Simulation summary

* α-quartz SiO2(10-10) with 7.6 vicinal silanols per nm², N atom (in C5H16NSi, which has no bond to the surface; bonded to H, 2 C and Si; donating an H bond to O) of reacted SiMe3(NMe2) (turned into C5H16NSi (with H from the slab, with no bond to the surface)), coverage 0.76 per nm²: PBEsol ΔSCF on r²SCAN+rVV10 geometries (remark: its lab check passed, but had no case like this; other products may be lower) core-level N 1s binding energy (from the vacuum level of the adsorbate-free surface, calibrated to one measured line) 406.32 eV